Computed values

Crystal  Space group  System  Method  Remark  Result
O diffusion along the coincidence interface of Ir(111) with TiN(001)  -  16:11 surface unit cells, twist angle 4.3°, in-plane strain in TiN of 3.6% and 0.3%  PBEsol  the same calculation in r2SCAN missed its lab check; an idealized interface  segregation energy from its most stable site in bulk Ir (negative if bound) -2.69 eV
one substitutional palladium atom on the molybdenum sublattice 4.6 Å below the hexagonal MoSi₂(101̄1) surface terminated by silicon  -  -  BEEF-vdW on rescaled rev-vdW-DF2 geometries  the same calculation in rev-vdW-DF2 missed its lab check on pure metals  substitution energy (Pd taken from solid Pd, Mo returned to solid Mo) 1.52 eV
NbN  P-6m2  O trapped at a vacancy of N, O next to 6 Nb and 2 N  r2SCAN  rough, from a coarse k-mesh  relaxation volume 0.6 Å³
GaN  -  Fe_{Ga}–V_{N} pair, lowest formation energy configuration for each q  r2SCAN  not checked against measurements  transition level above valence band (0/-1) 1.73 eV; pressure coefficient of the transition level's height above the valence band (0/-1) -14 meV/GPa; pressure coefficient of the transition level's depth below the conduction band (0/-1) 50 meV/GPa
TiO₂ rutile with mixed substitutional and interstitial B doping (3 Ti-site B and 1 B_i per 16 f.u.)  -  lowest-energy configuration in the search, zero-stress geometry, symmetry P1, a ≤ b along the parent rutile axes  r2SCAN+rVV10  not checked against measurements; the rutile cell can't hold a distortion that may lower it  lattice constant a 4.604 Å; lattice constant b 4.669 Å; lattice constant c 2.866 Å; volume per formula unit 30.80 Å³; largest deviation of a cell angle from 90° 0.3 degrees
amorphous oxide of In and Ga in the atomic ratio 3:1  -  O atom (bonded to 3 In; 1.54 Å from the defect) at interstitial H (charge -1; as a hydroxyl; nearest metals Ga at 2.3 Å, In at 2.7 Å, In at 2.8 Å, In at 2.9 Å and In at 3.1 Å)  HSE06 on r2SCAN geometries  such values missed their lab check; a learned potential made the glass; metals trap two of the electrons, and in HSE06 such forms are almost never as stable as charge +1; includes a lasting rearrangement of the glass  quadrupole coupling C_Q of ¹⁷O 4.90 MHz
amorphous indium gallium zinc oxide with an atomic ratio of In:Ga:Zn = 3:1:1  -  In atom (with a share of the trapped electrons; neighbours O at 2.16, 2.17, 2.28 and 2.33 Å; nearest metal In at 2.86 Å; 1.6 Å from the defect) at an O vacancy with one H 2.8 Å away (charge -1; as H on metal; the missing O was bonded to 3 In; the metals nearest to the vacant site are In at 1.6 Å, In at 1.8 Å, In at 2.3 Å, In at 3.2 Å and Ga at 3.6 Å)  r2SCAN  a learned potential made the glass; it may ionize in a larger cell; metals trap two of the electrons, and in HSE06 such forms are almost never as stable as charge +1  gain of s electrons in the atom's sphere (relative to the same atom without the defect) 0.14
reaction Ru(cod)(CO)3* → Ru(cyclo[CCH2CH2CHCHCH2CH2CH])(CO)3* + H* on Ru(0001) precovered with 10.1 H per nm²  -  1.59 nm² cell, cod: 1,5-cyclooctadiene  harmonic transition-state theory on RPBE//rev-vdW-DF2  the barrier may be far too high, as the path may not begin at the reactant's lowest pose; the search may have missed a lower arrangement of the layer; only an estimate, as no saddle converged; may be too fast, as any rise to the separated fragments isn't counted  log10 of the reaction probability per collision from the gas (300 °C, if the layer doesn't block it) -7.2
In substituting for one Al atom at a depth of 2.9 Å in Al-terminated NiAl(100)  -  -  RPBE on rescaled rev-vdW-DF2 geometries  the same calculation in rev-vdW-DF2 missed its lab check on pure metals; the clean slab may be magnetic  substitution energy (In taken from gaseous InH3 minus 3/2 H2, Al returned to solid Al) -0.24 eV
amorphous oxide of Ga and Zn in the atomic ratio 5:1  -  Zn atom (bonded to 4 O; 3.07 Å from the defect) at interstitial H (charge +1; as a hydroxyl; nearest metals Ga at 2.3 Å, Zn at 2.3 Å, Ga at 2.6 Å, Ga at 2.7 Å and Ga at 2.8 Å)  LAK on r2SCAN geometries  such values missed their lab check; a learned potential made the glass; includes a lasting rearrangement of the glass  quadrupole coupling C_Q of ⁶⁷Zn 20.8 MHz
O vacancy with added H near the interface of monoclinic HfO₂(001) on amorphous SiO₂  -  d = 0.8 Å from interface 2 into m-HfO₂  HSE06  one site in one model; the defect moves or rebonds away from this site; the passivant doesn't stay bonded at the defect; includes a wider rearrangement of the stack; its depth differs with its charge; not checked against measurements  binding energy (positive if bound) relative to interstitial H 4.7 Å into the monoclinic HfO2 (Fermi level at the VBM of monoclinic HfO2) 0.30 eV; binding energy (positive if bound) relative to interstitial H 4.7 Å into the monoclinic HfO2 (Fermi level at mid-gap of monoclinic HfO2) 0.30 eV
Ta substituting for Si at the (114)[1-10] symmetric tilt grain boundary in C11b WSi2  -  most stable site, one solute atom per 0.82 nm²  r2SCAN  -  shortest Ta-Si distance from the solute 2.37 Å; shortest Ta-W distance from the solute 2.65 Å; Bader charge of the Ta solute 0.82 e; Voronoi volume of the Ta solute 14.9 Å³
β-Si₃N₄  P6₃/m, hexagonal  Irᵢ defect, charge state 0, total spin 1/2, approximate point group C1  PBEsol on HSE06 geometries  -  net spin on all the Ir atoms 0.73 electrons; net spin on all the N atoms 0.26 electrons; net spin on all the Si atoms 0.01 electrons
otherwise uncovered GaP(110)  -  reaction H* + H* → H2(g) (recombinative desorption) at two bonded surface atoms (Ga-H and P-H), 1.25 nm² supercell  RPBE//r2SCAN+rVV10  r2SCAN+rVV10 missed its lab check on barriers; a higher saddle may lie on the way  activation barrier 1.62 eV
substitutional Pd on the Cu sublattice at the Σ5 (310)/[001] STGB in θ-CuAl₂  -  one impurity atom per 0.91 nm²  RPBE  not checked against measurements  Rice-Wang change in the work of separation per solute atom (negative if embrittling) (solute left where the cleavage finds it) 0.17 eV
PdCl₂(s)  Pnnm  etch reaction PdCl2(s) + HBr(g) → PdClBr(g) + HCl(g)  r2SCAN+rVV10  another spin state is close in energy  overall reaction energy per atom removed 2.66 eV
rutile SnO₂  P4₂/mnm, tetragonal  Ca_{Sn} defect, charge -1, spin 1/2, about Cs symmetry, nucleus: O with 2 Sn at 2.12 to 2.14 Å and 1 Ca at 2.37 Å, with the most spin  HSE06  -  isotropic ¹⁷O hyperfine coupling a -49.0 MHz; axial ¹⁷O hyperfine coupling b (A∥ = a + 2b) -131 MHz; quadrupole coupling eQVzz/h of ¹⁷O -14.3 MHz; field-gradient asymmetry η 0.55; net spin on the atom (in its Voronoi cell) 0.899 electrons; net s spin on the atom (in its PAW sphere) 0.013 electrons
amorphous indium gallium zinc oxide with an atomic ratio of In:Ga:Zn = 2:1:3  -  O atom (bonded to 2 In and 2 Zn; 2.98 Å from the defect) at an O vacancy (charge 0; the missing O was bonded to 1 In, 1 Ga and 1 Zn; nearest metals Ga at 1.7 Å, Zn at 1.7 Å, In at 2.2 Å, In at 3.0 Å and Zn at 3.3 Å)  r2SCAN  such values missed their lab check; a learned potential made the glass  quadrupole coupling C_Q of ¹⁷O -3.18 MHz; field-gradient asymmetry η 0.87
amorphous oxide of In and Ga in the atomic ratio 2:1  -  In atom (bonded to 5 O; 3.82 Å from the defect) at interstitial H (charge +1; as a hydroxyl; nearest metals Ga at 2.6 Å, In at 2.7 Å, In at 2.8 Å, In at 2.8 Å and Ga at 3.1 Å)  LAK on r2SCAN geometries  such values missed their lab check, which had only other elements; a learned potential made the glass  quadrupole coupling C_Q of ¹¹⁵In -345 MHz
the second transition state in the aqueous cleavage of the Si-Ge bond of SiH(GeH3)2-GeH3 (a cluster model of SiGe) by water (helped by NH3)  -  3 further explicit waters, etchant at 1 mol/L, direct path with no adduct; at this point: H transfer  B3LYP-D4/C-PCM  -  Si-Ge distance (bond to the leaving group) 4.099 Å; magnitude of the imaginary frequency 1300 cm-1
bare p(2×2) buckled-dimer (100) surface of silicon modified by adding 1.7 HBr per square nanometer  -  recoil ejection of H from the surface, PKA: H with 1 H–Si bond to the surface, depth from topmost atom: 0.64 Å, direction: outward normal, cell: 1.18 nm², temperature: 0 K  r2SCAN+rVV10 on r2SCAN geometries  the same calculation in r2SCAN missed its lab check on differences between elements' cohesive energies  frozen-atom removal energy (to take neutral H far away with every atom frozen) 3.51 eV
gas-phase reaction Ti(NMe2)(OMe)3 → Ti(OMe)3 + NMe2  -  -  a collision-limit estimate on CCSD(T)//PBE0-D3(BJ)  not checked against measurements  log10 of an upper bound on the high-pressure rate constant in s⁻¹ (200 °C) -13.3; log10 of an upper bound on the high-pressure rate constant in s⁻¹ (300 °C) -7.5; log10 of an upper bound on the high-pressure rate constant in s⁻¹ (400 °C) -3.4
two GaSe-type Ga₂SSe layers, S-Ga-Ga-Se (from the bottom) on Se-Ga-Ga-S (from the bottom), AbbA CbbC stacked  -  sites labeled bottom to top, uppercase for anions and lowercase for cations  LDA  not checked against measurements  energy relative to AbbA BaaB stacking -1.49 meV per unit cell; interlayer spacing between the facing atomic planes 2.917 Å; interlayer shear mode of rigid layers 17.5 cm-1; interlayer breathing mode of rigid layers 25.9 cm-1
6-cation-layer (0001) free-standing slab of La₂O₃ in the hexagonal P-3m1 phase  -  indexed on a 3.9 × 3.9 × 6.1 Å cell, 2×2 cell, bare, doped with 2 N for O and 1 O vacancy per 53 Å² cell, dopants in the outermost cation layer  PBEsol on r2SCAN+rVV10 geometries  the same calculation in r2SCAN+rVV10 missed its lab check  segregation energy from the film's middle (negative if favorable) -0.258 eV per N